Relaxed structures from a DFT study of the recoil ejection of Al from the surface of initially bare Al(110), then modified (added Cl: 6.7 per nm²)

They can include metastable forms, forms that only their symmetry keeps from distorting, and reference structures, such as a clean host or a free molecule. Many lattices were held, and may come from another functional. Learned potentials proposed many of the starting structures, and made any amorphous part.

A slab (64 Al and 6 Cl atoms), relaxed in r2SCAN with the first 24 atoms held:
70
Lattice="11.281 0 0 0 7.9769 0 0 0 26" pbc="T T F"
Al 1.41 1.994 2
Al 4.23 1.994 2
Al 7.051 1.994 2
Al 9.871 1.994 2
Al 1.41 5.983 2
Al 4.23 5.983 2
Al 7.051 5.983 2
Al 9.871 5.983 2
Al 0 0 3.41
Al 2.82 0 3.41
Al 5.641 0 3.41
Al 8.461 0 3.41
Al 0 3.988 3.41
Al 2.82 3.988 3.41
Al 5.641 3.988 3.41
Al 8.461 3.988 3.41
Al 1.41 1.994 4.82
Al 4.23 1.994 4.82
Al 7.051 1.994 4.82
Al 9.871 1.994 4.82
Al 1.41 5.983 4.82
Al 4.23 5.983 4.82
Al 7.051 5.983 4.82
Al 9.871 5.983 4.82
Al 0.014 0 6.236
Al 2.82 0 6.238
Al 5.626 0 6.236
Al 8.461 0 6.243
Al 2.82 3.988 6.243
Al 5.655 3.989 6.236
Al 8.461 3.988 6.238
Al 11.267 3.988 6.236
Al 1.415 1.985 7.704
Al 4.226 1.985 7.704
Al 7.055 2.003 7.704
Al 9.867 2.003 7.705
Al 1.415 5.992 7.704
Al 4.226 5.992 7.704
Al 7.055 5.973 7.704
Al 9.867 5.973 7.704
Al 2.821 0 9.141
Al 5.662 0 9.092
Al 8.461 0 9.111
Al 11.26 0 9.092
Al 0.022 3.988 9.092
Al 2.821 3.988 9.111
Al 5.619 3.988 9.092
Al 8.461 3.988 9.141
Al 1.425 1.996 10.607
Al 4.216 1.996 10.606
Al 7.066 1.992 10.607
Al 9.856 1.992 10.607
Al 1.426 5.98 10.607
Al 4.216 5.98 10.607
Al 7.066 5.985 10.607
Al 9.857 5.984 10.606
Al 0.028 -0.001 11.847
Al 5.614 0 11.847
Al 5.668 3.988 11.847
Al 11.255 3.988 11.847
Al 2.821 0 11.984
Al 2.821 3.987 12.049
Al 8.461 3.989 11.984
Al 8.461 7.975 12.049
Cl 6.771 0 13.813
Cl 1.13 3.989 13.813
Cl 4.511 3.987 13.813
Cl 10.152 7.975 13.813
Cl 2.82 0.003 14.134
Cl 8.461 3.991 14.134
